a-Hf₀.₂₈La₀.₂₇Si₀.₂₅Zr₀.₂O₁.₈₆ by r²SCAN (remark: a learned potential made the glass) -> zero-frequency dielectric constant 17.1